HSE06 run on monoclinic HfO2 (P21/c), W on Hf's site next to Zr on Hf's site finished: metastable (−1/−2) CTL above the VBM = 5.52 eV, metastable (−1/−2) CTL below the CBM = 0.16 eV